We ran PET-MAD-S 1.6 (machine-learned potential) on tetragonal GaAlSb<sub>2</sub> (space group I-42d) and found that its shear modulus (Hill average) is 26.91 GPa, its Young's modulus (Hill average) is 68.43 GPa, its elastic constant C11 is 74.11 GPa, its elastic constant C12 is 37.97 GPa, its elastic constant C13 is 37.95 GPa and its elastic constant C33 is 73.26 GPa.
When Na2MgSnBr6 (space group R3) is calculated with MACE-MPA-0 (machine-learned potential), the shear modulus (Hill average) is 9.11 GPa, the Young's modulus (Hill average) is 24.03 GPa, the elastic constant C11 is 33.70 GPa, the elastic constant C12 is 15.69 GPa, the elastic constant C13 is 16.63 GPa and the elastic constant C33 is 34.03 GPa.
When YCd2SbO6 (space group R3) is calculated with MACE-MPA-0 (machine-learned potential), the shear modulus (Hill average) is 58.99 GPa, the Young's modulus (Hill average) is 155.1 GPa, the elastic constant C11 is 247.7 GPa, the elastic constant C12 is 121.8 GPa, the elastic constant C13 is 96.83 GPa and the elastic constant C33 is 165.6 GPa.
When In2AlBAs4 (space group Amm2) is calculated with PET-OMat-S (machine-learned potential), the shear modulus (Hill average) is 29.58 GPa, the Young's modulus (Hill average) is 76.63 GPa, the Poisson's ratio (Hill average) is 0.295, the Vickers hardness (empirical estimate) is 4.466 GPa, the longitudinal speed of sound in a polycrystal is 4.525 km/s and the transverse speed of sound in a polycrystal is 2.438 km/s.
We ran MACE-MPA-0 (machine-learned potential) on Ti2Au2C (space group R-3m) and found that its shear modulus (Hill average) is 40.89 GPa, its Young's modulus (Hill average) is 110.2 GPa, its elastic constant C11 is 190.5 GPa, its elastic constant C12 is 85.59 GPa, its elastic constant C13 is 90.69 GPa and its elastic constant C33 is 172.3 GPa.
We ran PBEsol on monoclinic NaAl<sub>2</sub>S<sub>3</sub>I (space group Cm) and found that its shear modulus (Hill average) is 6.90 GPa, its Young's modulus (Hill average) is 19.00 GPa, its Poisson's ratio (Hill average) is 0.377, its longitudinal speed of sound in a polycrystal is 3.581 km/s and its transverse speed of sound in a polycrystal is 1.593 km/s.
We ran MACE-MPA-0 (machine-learned potential) on Cu2CdSnS2TeSe (space group P1) and found that its shear modulus (Hill average) is 17.97 GPa, its Young's modulus (Hill average) is 48.17 GPa, its highest zone-centre vibration of the computed cell is 285.9 cm⁻¹, its energy of mixing from Cu2CdSnS2Se2 and Cu2CdSnS2Te2 in the C2 structure is 5.411 meV/atom, its Poisson's ratio (Hill average) is 0.340 and its longitudinal speed of sound in a polycrystal is 3.754 km/s.
When GaVO4 (space group F-43m) is calculated with PBEsol+U, the shear modulus (Hill average) is 15.47 GPa, the Young's modulus (Hill average) is 43.94 GPa, the elastic constant C11 is 104.4 GPa, the elastic constant C12 is 85.81 GPa and the elastic constant C44 is 21.78 GPa.
When rhombohedral CaAgSCl (space group R-3m) is calculated with PET-OMat-S+D3(BJ) (machine-learned potential), the shear modulus (Hill average) is 16.11 GPa, the Young's modulus (Hill average) is 41.57 GPa, the elastic constant C11 is 73.76 GPa, the elastic constant C12 is 34.41 GPa, the elastic constant C13 is 21.98 GPa and the elastic constant C33 is 30.55 GPa.
When monoclinic LaHTe<sub>2</sub> (space group P2<sub>1</sub>/m) is calculated with SevenNet-0 (machine-learned potential) (remark: doubtful: it relaxed to a cell whose proportions differ from the given one's by over 8%), the shear modulus (Hill average) is 9.17 GPa, the Young's modulus (Hill average) is 24.77 GPa, the Poisson's ratio (Hill average) is 0.352, the longitudinal speed of sound in a polycrystal is 2.774 km/s, the transverse speed of sound in a polycrystal is 1.327 km/s and the elastic Debye temperature is 140.7 K.
When trigonal Hf<sub>2</sub>VRh<sub>9</sub> (space group P-3m1) is calculated with SevenNet-0 (machine-learned potential), the shear modulus (Hill average) is 59.76 GPa, the Young's modulus (Hill average) is 164.7 GPa, the highest zone-centre vibration of the computed cell is 193.6 cm⁻¹, the energy of mixing from VRh3 and HfRh3 in the Pm-3m structure is 2.038 meV/atom, the Poisson's ratio (Hill average) is 0.378 and the longitudinal speed of sound in a polycrystal is 4.955 km/s.
We ran r²SCAN on tolovkite (IrSbS) and found that its shear modulus (Hill average) is 97.29 GPa, its Young's modulus (Hill average) is 240.7 GPa, its elastic constant C11 is 317.2 GPa, its elastic constant C12 is 69.95 GPa and its elastic constant C44 is 82.82 GPa.